formula	space group	case	method	remark	quadrupole coupling constant C_Q(²⁷Al) [MHz]	net unpaired spin inside the atomic Voronoi polyhedron [electrons]
wurtzite aluminium nitride	P6_3mc	Al-site Re (ReAl), charge -1, spin 5/2, about C3v symmetry, nucleus: Al with 4 N at 1.88 to 1.90 Å, 5.3 Å from the atom with the most spin, mean of 6 alike	PBEsol on HSE06 geometries	-	2.01	0.003
theta-Al2O3	C2/m	Si on Al's site next to Si on Al's site, charge -1, spin 1/2, on the Al site with 4 O at a mean 1.77 Å and the Al site with 6 O at a mean 1.93 Å, about Cs symmetry, nucleus: Al with 6 O at 1.84 to 1.98 Å, 3.23 Å from the atom with the most spin, mean of 2 alike	r2SCAN on HSE06 geometries	this charge is never the stable one	-4.13	0.012